DFT results

Task: estimate the LDA result for cubic RuNiAl$_2$ [Fm$\bar{3}$m, no. 225].
Answer: D(E) averaged from about 0.4 eV below to about 0.4 eV above E$_F$ 0.378 states/eV per atom

Task: estimate the r²SCAN result for rhombohedral Nb$_3$CP$_2$ [R32, no. 155] (remark: doubtful).
Answer: D(E) averaged from about 0.4 eV below to about 0.4 eV above E$_F$ 0.583 states/eV per atom